{"compound": "orthorhombic intermetallic OsPt2", "space_group": "Immm", "method": "DFT (r2SCAN)", "rigidity modulus [GPa]": 139, "elastic modulus (E) [GPa]": 366}
{"compound": "CaCu2O3", "space_group": "Pmmn", "method": "r²SCAN+U", "rigidity modulus [GPa]": 34, "elastic modulus (E) [GPa]": 86}
{"compound": "monoclinic HgPdO2 (mercury palladium oxide)", "space_group": "P2_1/c", "method": "r²SCAN+rVV10", "rigidity modulus [GPa]": 24, "elastic modulus (E) [GPa]": 66}
{"compound": "rhombohedral COS", "space_group": "R3m", "method": "r²SCAN+rVV10", "rigidity modulus [GPa]": 5, "elastic modulus (E) [GPa]": 12}
{"compound": "cubic intermetallic LiPdCuSn", "space_group": "F-43m", "method": "r²SCAN+rVV10", "rigidity modulus [GPa]": 28, "elastic modulus (E) [GPa]": 77}
{"compound": "defect chalcopyrite CdGa2S4", "method": "r²SCAN+rVV10", "rigidity modulus [GPa]": 23, "elastic modulus (E) [GPa]": 60}
{"compound": "tetragonal Ti4NbN5 (titanium niobium nitride)", "space_group": "I4/mmm", "method": "DFT (r2SCAN)", "rigidity modulus [GPa]": 190, "elastic modulus (E) [GPa]": 472}
{"compound": "monoclinic SrCrN2 (strontium chromium nitride)", "space_group": "P2_1/c", "method": "DFT (r2SCAN)", "rigidity modulus [GPa]": 28, "elastic modulus (E) [GPa]": 76}
{"compound": "Ni3CoTe8", "space_group": "C2/m", "method": "DFT (r2SCAN)", "rigidity modulus [GPa]": 18, "elastic modulus (E) [GPa]": 48}
{"compound": "tetragonal MnScHf2N4 (manganese scandium hafnium nitride)", "space_group": "P4/mmm", "method": "DFT (r2SCAN)", "rigidity modulus [GPa]": 169, "elastic modulus (E) [GPa]": 409}
{"compound": "hexagonal AlSe (aluminum selenide)", "space_group": "P6_3/mmc", "method": "r²SCAN+rVV10", "rigidity modulus [GPa]": 18, "elastic modulus (E) [GPa]": 46}
{"compound": "triclinic LiSr8Cu3(AsO4)7(SO4)", "space_group": "P1", "method": "r²SCAN+U", "rigidity modulus [GPa]": 19, "elastic modulus (E) [GPa]": 51}
{"compound": "triclinic Bi4Ta3IO16", "space_group": "P1", "method": "r²SCAN+rVV10", "rigidity modulus [GPa]": 43, "elastic modulus (E) [GPa]": 111}
{"compound": "tetragonal NaNdCoSi (sodium neodymium cobalt silicide)", "space_group": "P4/nmm", "method": "r²SCAN+rVV10", "rigidity modulus [GPa]": 21, "elastic modulus (E) [GPa]": 48}
{"compound": "tetragonal Sc2Ni2SnTe (scandium nickel tin telluride)", "space_group": "I-42d", "method": "r²SCAN+rVV10", "rigidity modulus [GPa]": 71, "elastic modulus (E) [GPa]": 175}
{"compound": "tetragonal W3Ni12Ge (tungsten nickel germanide)", "space_group": "P4/mmm", "method": "DFT (r2SCAN)", "rigidity modulus [GPa]": 104, "elastic modulus (E) [GPa]": 274}
{"compound": "tetragonal LaYN2 (lanthanum yttrium nitride)", "space_group": "P4/nmm", "method": "r²SCAN+rVV10", "rigidity modulus [GPa]": 73, "elastic modulus (E) [GPa]": 185}
{"compound": "ZnBe4Te5", "space_group": "Cmc21", "method": "DFT (r2SCAN)", "rigidity modulus [GPa]": 38, "elastic modulus (E) [GPa]": 93}
{"compound": "triclinic MgIn5Nb6O24 (magnesium indium niobium oxide)", "space_group": "P-1", "method": "DFT (r2SCAN)", "rigidity modulus [GPa]": 66, "elastic modulus (E) [GPa]": 175}
{"compound": "monoclinic TaAs2 (tantalum arsenide)", "space_group": "C2/m", "method": "DFT (r2SCAN)", "rigidity modulus [GPa]": 106, "elastic modulus (E) [GPa]": 255}
{"compound": "monoclinic Th2SiO6", "space_group": "C2/c", "method": "DFT (r2SCAN)", "rigidity modulus [GPa]": 54, "elastic modulus (E) [GPa]": 148}
{"compound": "monoclinic K3SbO4", "space_group": "P2/c", "method": "DFT (r2SCAN)", "rigidity modulus [GPa]": 21, "elastic modulus (E) [GPa]": 57}
{"compound": "monoclinic BaBeSiO2F4", "space_group": "P2_1", "method": "DFT (r2SCAN)", "rigidity modulus [GPa]": 17, "elastic modulus (E) [GPa]": 42}
{"compound": "CsHf5Ta2N8", "space_group": "P-6m2", "method": "DFT (r2SCAN)", "rigidity modulus [GPa]": 117, "elastic modulus (E) [GPa]": 296}